DFT results

Q: What does harmonic transition-state theory on RPBE//rev-vdW-DF2 give for H₂* + F* → HF* + H* on an Si/Ti-terminated Ti₅Si₃(0001) slab (remark: the program warned about an electronic state; its magnetic state may differ from rev-vdW-DF2's; a much lower path may exist)?
A: The log10 of the forward rate constant in s⁻¹ (200 °C, per site at unit coverages) is -13.9, the log10 of the forward rate constant in s⁻¹ (300 °C, per site at unit coverages) is -9.3, the log10 of the forward rate constant in s⁻¹ (400 °C, per site at unit coverages) is -6.1 and the log10 of the backward rate constant in s⁻¹ (300 °C, per site at unit coverages) is -1.6.